DFT results

formula & symmetry & case & functional & remark & result \\
\hline
AuGaAl & R-3m & (11-20) surface, 6.4 Å film & PET-MAD-S 1.6 (machine-learned potential) & - & surface energy 1.1 J/m² \\
Al2 Cu1 Ti1 & Imm2 & (100) surface plane, 5.5-Å-thick slab & EAM (force field) & - & surface energy 1.4 J/m² \\
As1 Au1 Cu2 S4 & P-42m & - & PBE & - & density of states N(E) averaged over approximately E_F ± 0.4 eV 0.481 states/eV per atom \\
Ni1 Pt1 Si2 & Pm & - & RPBE & - & computed bandgap energy 0.0 eV \\
Ge3 Si2 Sn1 & Pmn21 & - & HSE06 & - & computed bandgap energy 0.5 eV \\
Ga2 In1 O6 Sc1 & P-3m1 & (10-10) surface plane, 5.7-Å-thick slab & PBEsol & - & average nearest-neighbor distance ⟨d_NN⟩ 1.942 Å; distance between the top and bottom atomic planes of the slab 4.950 Å; minimum interatomic distance 1.801 Å \\
Au2SiP2 & Cmcm & - & PBE & - & formation enthalpy 0.1 eV atom⁻¹ \\
CdZn3Te4 & Pm & - & r2SCAN+D3(BJ) & - & V/N 30 Å³/atom \\
Al1 Ru2 Ta1 & P4/mmm & Pt(Ru) center, on 1 of 16 sublattice sites & SCAN & - & density of states N(E) averaged over approximately E_F ± 0.4 eV 0.337 states/eV per atom \\
Pt3 Ti1 & - & slab cut parallel to the (111) plane, ca. 9 Å thick & r2SCAN & - & density of states N(E) averaged over approximately E_F ± 0.2 eV 0.463 states/eV per atom \\
Co1 Cu1 & P-6m2 & (11-20) surface plane, 5.0-Å-thick slab & PBEsol & - & magnetic moment 0.9 μ_B/atom \\
Nb1 W6 & C2/m & (110) surface plane, 4.4-Å-thick slab & PBE & - & average nearest-neighbor distance ⟨d_NN⟩ 2.531 Å; distance between the top and bottom atomic planes of the slab 3.255 Å; minimum interatomic distance 2.481 Å \\
ThCr2Si2-type Ba122 & - & (101) surface plane, 7.6-Å-thick slab & PW91 & doubtful: it includes the strain energy of another functional's geometry & surface energy 1.1 J/m² \\
N4 Si2 Zr1 & Imma & - & PBEsol & - & formation enthalpy -0.9 eV atom⁻¹ \\
Ge3 Pd3 Ta1 Ti2 & Amm2 & - & PBEsol & - & density of states N(E) averaged over approximately E_F ± 0.4 eV 0.579 states/eV per atom \\
As1 Ga2 N1 & R3m & S(N) center, 25% S substitution & PBEsol & - & a-axis length 3.763 Å; lattice parameter c 18.23 Å; doped-site bond distance d_avg, averaged over the 4 nearest neighbours 2.520 Å; change in average atomic volume 9.468 % \\